{"formula": "PdAuSn8 intermetallic", "case": "(010) thin film, ~12 Å thick, indexed on the ordered crystal's axes, outermost Sn replaced by Sb", "xc": "PBE", "remark": "doubtful", "density of states within about 0.2 eV of the Fermi level [states/eV per atom]": 0.490}
{"formula": "NiAs-type CrSb", "sg": "P63/mmc", "case": "(10-10) surface, 10.4 Å film", "xc": "PBE", "density of states within about 0.2 eV of the Fermi level [states/eV per atom]": 0.460, "spin polarisation near the Fermi level [%]": 44.82, "largest spin moment on one atom [μB]": 2.911}